{"formula": "bare Pt(111)", "case": "surface Pt atom (bonded to 9 Pt, and to C and Ni of the adsorbate; 0.1 Å above the adsorbate-free surface's top heavy atom) beside the adsorbed product of the step Ni(CO)4 → Ni(CO)3* + CO*, coverage 0.94 per nm²", "xc": "PBEsol ΔSCF on r²SCAN+rVV10 geometries", "remark": "its lab check passed, but had no case like this; the program warned about the relaxation's electronic state; the product may have lower forms", "Pt 4f7/2 core-level binding energy relative to EF (calibrated against one experimental peak) [eV]": 71.17, "ΔBE(Pt 4f7/2) vs. the substrate peak [eV]": 0.11}
{"formula": "pristine (0001) facet of β-phase Si₃N₄", "case": "Pt atom (bonded to 5 C, and to N of the surface) of intact adsorbed Pt(MeCp)Me3, coverage 0.67 per nm²", "xc": "r²SCAN ΔSCF on r²SCAN+rVV10 geometries", "remark": "its lab check passed, but had no case like this; the surface is metastable, as it has a lower form; partly dissociated, with a bond stretched by over 18%; its calibration, in a metal, may not carry over; at best metastable, as a reacted form is lower; less sure for a transition metal in a compound", "BE(Pt 4f7/2) relative to E_vac of the surface prior to adsorption (single-line experimental calibration) [eV]": 79.63}